Computed values

Compound; Symmetry; System; Method; B0 [GPa]; measured
cubic SnK2Cl6; -; -; AM05; 10; bulk modulus 14.3 GPa
γ-Mg2GeO4; -; -; r2SCAN; 182; bulk modulus 179 GPa (spinel, single crystal, 298 K, adiabatic)
L12 Ir3Ti; No. 221; at 2 GPa; HISS+SOC; 358; -
monoclinic In3AuNi; No. 10; -; MACE-MPA-0 (machine-learned potential); 70; -